Computed values

zincblende CdTe, H interstitial (H<sub>i</sub>), spin-polarized, total moment 1 μB at charge state 0 and 0 μB at charge state -1 | HSE06 + one-dimensional multiphonon theory (remark: one charge is never the lowest (negative U); one vibration describes it poorly; from an extrapolated curve; such values missed their lab check badly, and real capture can be far faster) | σ<sub>p</sub>(T = 300 K) for direct multiphonon capture of a hole at a defect of charge -1 1.8e-14 cm² | σ<sub>p</sub>(T = 150 K) for direct multiphonon capture of a hole at a defect of charge -1 1.3e-14 cm² | σ<sub>p</sub>(T = 450 K) for direct multiphonon capture of a hole at a defect of charge -1 1.9e-14 cm² | direct multiphonon rate coefficient for hole capture at room temperature into the defect with initial charge q = -1 2.4e-07 cm³/s | thermal activation energy of σ<sub>p</sub> near 300 K, hole capture by the defect in charge state -1 0.01 eV
cubic GaAs, Zn-vacancy pair (ZnGa–VGa), spin-polarized, total moment 2 μB at charge state 0 and 1 μB at charge state -1 | DD-r2SCAN + one-dimensional multiphonon theory with HSE06 coupling (remark: the same atoms are lower as another defect; it has rearranged away from the named sites; one vibration describes it poorly; such values missed their lab check badly, and real capture can be far faster) | direct multiphonon electron capture cross-section at room temperature, charge state 0 1.1e-18 cm²
monoclinic Ga<sub>2</sub>O<sub>3</sub>, Mg-vacancy pair (MgGa–VGa), Ga sites with 4 O ligands, mean bond length 1.84 Å, and 4 O ligands, mean bond length 1.84 Å, net spin moment 2 μB when the charge is +2 and 1 μB when it is +1 | DD-r2SCAN + one-dimensional multiphonon theory with HSE06 coupling (remark: the same atoms are lower as another defect; the host also self-traps holes; the repulsion is overstated; such values missed their lab check badly, and real capture can be far faster) | σ<sub>p</sub>(T = 300 K) for direct multiphonon capture of a hole at a defect of charge +1 4.1e-20 cm²
diamond cubic Si [Fd-3m, No. 227], B-N pair (BSi–NSi), spin-polarized, total moment 0 μB at charge state 0 and 1 μB at charge state -1 | HISS + one-dimensional multiphonon theory with HSE06 coupling (remark: such values missed their lab check badly, and real capture can be far faster) | direct multiphonon electron capture cross-section at room temperature, charge state 0 9.7e-15 cm²
alpha-Al2O3 [R-3c], interstitial Ta, net spin 0 μB at charge +3 and 1 μB at charge +2, in a metastable form at charge +2 | HISS + one-dimensional multiphonon theory with HSE06 coupling (remark: one charge is never the lowest (negative U); it has rearranged away from the named sites; from an extrapolated curve; other routes probably dominate; such values missed their lab check badly, and real capture can be far faster) | direct multiphonon electron capture cross-section at room temperature, charge state +3 1.4e-20 cm²
bixbyite In<sub>2</sub>O<sub>3</sub>, F interstitial (F<sub>i</sub>), spin-polarized, total moment 2 μB at charge state +1 and 1 μB at charge state 0 | HISS + one-dimensional multiphonon theory with HSE06 coupling (remark: the same atoms are lower as another defect; other routes probably dominate; such values missed their lab check badly, and real capture can be far faster) | direct multiphonon electron capture cross-section at room temperature, charge state +1 1.8e-20 cm²
wurtzite GaN [P6<sub>3</sub>mc, No. 186], Fe-F pair (Fe<sub>Ga</sub>–F<sub>i</sub>), spin-polarized, total moment 4 μB at charge state 0 and 5 μB at charge state -1 | HSE06 + one-dimensional multiphonon theory (remark: the same atoms are lower as another defect; from an extrapolated curve; near or past the s-wave limit, so it only shows fast capture; such values missed their lab check badly, and real capture can be far faster) | σ<sub>p</sub>(T = 300 K) for direct multiphonon capture of a hole at a defect of charge -1 8.4e-14 cm² | σ<sub>p</sub>(T = 150 K) for direct multiphonon capture of a hole at a defect of charge -1 1.4e-13 cm² | σ<sub>p</sub>(T = 450 K) for direct multiphonon capture of a hole at a defect of charge -1 6.8e-14 cm² | direct multiphonon rate coefficient for hole capture at room temperature into the defect with initial charge q = -1 8.4e-07 cm³/s | thermal activation energy of σ<sub>p</sub> near 300 K, hole capture by the defect in charge state -1 -0.01 eV
rutile SnO<sub>2</sub>, Bi atom occupying a Sn lattice site (BiSn), spin-polarized, total moment 0 μB at charge state +1 and 1 μB at charge state 0 | r2SCAN + one-dimensional multiphonon theory with HSE06 coupling (remark: other routes probably dominate; such values missed their lab check badly, and real capture can be far faster) | σ<sub>p</sub>(T = 300 K) for direct multiphonon capture of a hole at a defect of charge 0 2.8e-19 cm²
monoclinic HfO<sub>2</sub> [P2<sub>1</sub>/c, No. 14], Mg-vacancy pair (MgHf–VO), 3-coordinate O site, mean O–Hf bond length 2.08 Å, spin-only moments 1 μB (charge +1) and 0 μB (charge 0) | HISS + one-dimensional multiphonon theory with HSE06 coupling (remark: one charge is never the lowest (negative U); the host also self-traps holes; near or past the s-wave limit, so it only shows fast capture; such values missed their lab check badly, and real capture can be far faster) | σ<sub>p</sub>(T = 300 K) for direct multiphonon capture of a hole at a defect of charge 0 4.6e-14 cm²
rhombohedral LaAlO<sub>3</sub> [R-3c, No. 167], Cu atom occupying an Al lattice site (CuAl), spin-polarized, total moment 2 μB at charge state 0 and 1 μB at charge state -1 | r2SCAN + one-dimensional multiphonon theory with HSE06 coupling (remark: other routes probably dominate; such values missed their lab check badly, and real capture can be far faster) | σ<sub>p</sub>(T = 300 K) for direct multiphonon capture of a hole at a defect of charge -1 3.1e-17 cm²
wurtzite AlN [P6<sub>3</sub>mc, No. 186], O atom occupying a N lattice site (ON), spin-polarized, total moment 1 μB at charge state 0 and 0 μB at charge state -1 | HSE06 + one-dimensional multiphonon theory (remark: one charge is never the lowest (negative U); one vibration describes it poorly; such values missed their lab check badly, and real capture can be far faster) | direct multiphonon electron capture cross-section at room temperature, charge state 0 1.9e-16 cm² | direct multiphonon electron capture cross-section at 150 K, charge state 0 3.7e-18 cm² | direct multiphonon electron capture cross-section at 450 K, charge state 0 9.6e-16 cm² | electron capture coefficient C<sub>n</sub> at room temperature by direct multiphonon capture, initial charge state 0 4.1e-09 cm³/s | E<sub>σ</sub> for electron capture near 300 K, initial charge state q = 0 0.12 eV
anatase (TiO<sub>2</sub>), Sc atom occupying a Ti lattice site (ScTi), spin-polarized, total moment 0 μB at charge state +1 and 1 μB at charge state 0 | HSE06 + one-dimensional multiphonon theory (remark: the same atoms are lower as another defect; the spin is unsure; may be a broken-symmetry spin state; the host also self-traps holes; from an extrapolated curve; such values missed their lab check badly, and real capture can be far faster) | σ<sub>p</sub>(T = 300 K) for direct multiphonon capture of a hole at a defect of charge 0 2.8e-15 cm² | σ<sub>p</sub>(T = 150 K) for direct multiphonon capture of a hole at a defect of charge 0 2.8e-15 cm² | σ<sub>p</sub>(T = 450 K) for direct multiphonon capture of a hole at a defect of charge 0 2.9e-15 cm² | direct multiphonon rate coefficient for hole capture at room temperature into the defect with initial charge q = 0 2.7e-08 cm³/s | thermal activation energy of σ<sub>p</sub> near 300 K, hole capture by the defect in charge state 0 0.00 eV
HfZrO<sub>4</sub> [Pc, No. 7], Ga-vacancy pair (GaHf–VO), O site, CN = 2 Hf + 1 Zr, ⟨d⟩ = 2.11 Å, M = 0 μB (q = -1) and 1 μB (q = -2) | HSE06 + one-dimensional multiphonon theory (remark: from an extrapolated curve; such values missed their lab check badly, and real capture can be far faster) | direct multiphonon electron capture cross-section at room temperature, charge state -1 7.5e-17 cm² | direct multiphonon electron capture cross-section at 150 K, charge state -1 1.7e-17 cm² | direct multiphonon electron capture cross-section at 450 K, charge state -1 1.5e-16 cm² | electron capture coefficient C<sub>n</sub> at room temperature by direct multiphonon capture, initial charge state -1 6.5e-10 cm³/s | E<sub>σ</sub> for electron capture near 300 K, initial charge state q = -1 0.05 eV
sphalerite ZnSe, missing Se atom (VSe), spin-polarized, total moment 0 μB at charge state +2 and 1 μB at charge state +1 | DD-r2SCAN + one-dimensional multiphonon theory with HSE06 coupling (remark: one charge is never the lowest (negative U); one vibration describes it poorly; from an extrapolated curve; such values missed their lab check badly, and real capture can be far faster) | σ<sub>p</sub>(T = 300 K) for direct multiphonon capture of a hole at a defect of charge +1 7.6e-21 cm²
cubic GaSb, Sb antisite on the Ga site (SbGa), spin-polarized, total moment 1 μB at charge state +1 and 0 μB at charge state 0 | HSE06 + one-dimensional multiphonon theory (remark: such values missed their lab check badly, and real capture can be far faster) | direct multiphonon electron capture cross-section at room temperature, charge state +1 3.3e-14 cm² | direct multiphonon electron capture cross-section at 150 K, charge state +1 5.5e-14 cm² | direct multiphonon electron capture cross-section at 450 K, charge state +1 2.3e-14 cm² | electron capture coefficient C<sub>n</sub> at room temperature by direct multiphonon capture, initial charge state +1 2.1e-06 cm³/s | E<sub>σ</sub> for electron capture near 300 K, initial charge state q = +1 -0.02 eV
quartz-type GeO<sub>2</sub>, Ti atom occupying a Ge lattice site (TiGe), spin-polarized, total moment 1 μB at charge state +1 and 0 μB at charge state 0 | DD-r2SCAN + one-dimensional multiphonon theory with HSE06 coupling (remark: the same atoms are lower as another defect; the carrier changes its orbital on the way; from an extrapolated curve; near or past the s-wave limit, so it only shows fast capture; such values missed their lab check badly, and real capture can be far faster) | σ<sub>p</sub>(T = 300 K) for direct multiphonon capture of a hole at a defect of charge 0 6e-15 cm²
α-quartz SiO2 [P3221], Mg on Si's site next to a vacancy of O, net spin 1 μB at charge -1 and 0 μB at charge -2, in a metastable form at charge -2 | HSE06 + one-dimensional multiphonon theory (remark: the repulsion is overstated; depends on where the coupling is taken; such values missed their lab check badly, and real capture can be far faster) | direct multiphonon electron capture cross-section at room temperature, charge state -1 6.7e-19 cm² | direct multiphonon electron capture cross-section at 150 K, charge state -1 2.2e-20 cm² | direct multiphonon electron capture cross-section at 450 K, charge state -1 3.6e-18 cm² | electron capture coefficient C<sub>n</sub> at room temperature by direct multiphonon capture, initial charge state -1 1.1e-11 cm³/s | E<sub>σ</sub> for electron capture near 300 K, initial charge state q = -1 0.12 eV
MgO [Fm-3m, No. 225], Na atom occupying a Mg lattice site (NaMg), spin-polarized, total moment 1 μB at charge state 0 and 0 μB at charge state -1 | HISS + one-dimensional multiphonon theory with HSE06 coupling (remark: from an extrapolated curve; near or past the s-wave limit, so it only shows fast capture; such values missed their lab check badly, and real capture can be far faster) | σ<sub>p</sub>(T = 300 K) for direct multiphonon capture of a hole at a defect of charge -1 3.1e-13 cm²
4H-SiC [P6<sub>3</sub>mc, No. 186], Al-F pair (Al<sub>Si</sub>–F<sub>i</sub>), Si_h site, net magnetic moment 1 μB when the charge is -1 and 0 μB when it is -2 | DD-r2SCAN + one-dimensional multiphonon theory with HSE06 coupling (remark: one charge is never the lowest (negative U); the pair isn't bound at some charges; from an extrapolated curve; near or past the s-wave limit, so it only shows fast capture; such values missed their lab check badly, and real capture can be far faster) | σ<sub>p</sub>(T = 300 K) for direct multiphonon capture of a hole at a defect of charge -2 1.6e-13 cm²
monoclinic ZrO<sub>2</sub> [P2<sub>1</sub>/c, No. 14], Ba atom occupying a Zr lattice site (BaZr), spin-polarized, total moment 1 μB at charge state +1 and 0 μB at charge state 0 | DD-r2SCAN + one-dimensional multiphonon theory with HSE06 coupling (remark: the same atoms are lower as another defect; the host also self-traps holes; from an extrapolated curve; near or past the s-wave limit, so it only shows fast capture; such values missed their lab check badly, and real capture can be far faster) | σ<sub>p</sub>(T = 300 K) for direct multiphonon capture of a hole at a defect of charge 0 5.8e-14 cm²
InGaZnO<sub>4</sub> [P2/m, No. 10], Ga-vacancy pair (GaZn–VIn), ordered-cation cell, In site, coordination number 6 (O), d<sub>avg</sub> = 2.19 Å, M = 2 μB (q = +2), M = 1 μB (q = +1) | DD-r2SCAN + one-dimensional multiphonon theory with HSE06 coupling (remark: the same atoms are lower as another defect; from an extrapolated curve; such values missed their lab check badly, and real capture can be far faster) | σ<sub>p</sub>(T = 300 K) for direct multiphonon capture of a hole at a defect of charge +1 4.5e-18 cm²
zincblende InP, Cr atom occupying an In lattice site (CrIn), spin-polarized, total moment 2 μB at charge state +1 and 3 μB at charge state 0 | HSE06 + one-dimensional multiphonon theory (remark: may be a broken-symmetry spin state; such values missed their lab check badly, and real capture can be far faster) | σ<sub>p</sub>(T = 300 K) for direct multiphonon capture of a hole at a defect of charge 0 2.8e-14 cm² | σ<sub>p</sub>(T = 150 K) for direct multiphonon capture of a hole at a defect of charge 0 4.8e-14 cm² | σ<sub>p</sub>(T = 450 K) for direct multiphonon capture of a hole at a defect of charge 0 1.9e-14 cm² | direct multiphonon rate coefficient for hole capture at room temperature into the defect with initial charge q = 0 3.9e-07 cm³/s | thermal activation energy of σ<sub>p</sub> near 300 K, hole capture by the defect in charge state 0 -0.02 eV
hexagonal La<sub>2</sub>O<sub>3</sub>, Ni atom occupying a La lattice site (NiLa), spin-polarized, total moment 3 μB at charge state 0 and 2 μB at charge state -1 | HISS + one-dimensional multiphonon theory with HSE06 coupling (remark: the carrier changes its orbital on the way; the host also self-traps holes; from an extrapolated curve; other routes probably dominate; depends on where the coupling is taken; such values missed their lab check badly, and real capture can be far faster) | σ<sub>p</sub>(T = 300 K) for direct multiphonon capture of a hole at a defect of charge -1 1.2e-15 cm²
c-BN, N antisite on the B site (NB), spin-polarized, total moment 1 μB at charge state +1 and 0 μB at charge state 0 | HSE06 + one-dimensional multiphonon theory (remark: from an extrapolated curve; depends on where the coupling is taken; such values missed their lab check badly, and real capture can be far faster) | σ<sub>p</sub>(T = 300 K) for direct multiphonon capture of a hole at a defect of charge 0 6e-22 cm² | σ<sub>p</sub>(T = 150 K) for direct multiphonon capture of a hole at a defect of charge 0 5.6e-22 cm² | σ<sub>p</sub>(T = 450 K) for direct multiphonon capture of a hole at a defect of charge 0 1.1e-21 cm² | direct multiphonon rate coefficient for hole capture at room temperature into the defect with initial charge q = 0 6.9e-15 cm³/s | thermal activation energy of σ<sub>p</sub> near 300 K, hole capture by the defect in charge state 0 0.02 eV